Simulation summary

ordered In0.75Al0.25As (space group P-43m), interstitial Pd (Pd_{i}), alloy with an ordered atomic arrangement | HSE06 hybrid DFT (remark: a lower state may be missing; this method missed its lab check on levels) | ZPL position for electron capture by a center of charge +1 0.88 eV | structural relaxation energy after a defect of charge +1 captures an electron 0.17 eV | average phonon energy ⟨ħω⟩ for electron trapping at a defect of charge +1 23 meV | classical energy barrier to non-radiative electron capture by the defect in charge state +1 0.72 eV | peak photon energy emitted if electron capture by the +1 charge state is radiative 0.71 eV | emission bandwidth at room temperature for electron capture by a center of charge +1 0.23 eV
initially bare Cu(100), after adsorbing 11.8 F per nm², removal of one surface atom as Cu(g), 1.01 nm² cell | r2SCAN+rVV10 (remark: not checked against measurements; a rebuilt layer, which a real surface needn't reach; an upper bound) | energy of removal at the most favourable site found, using surface ligands where any are needed 4.34 eV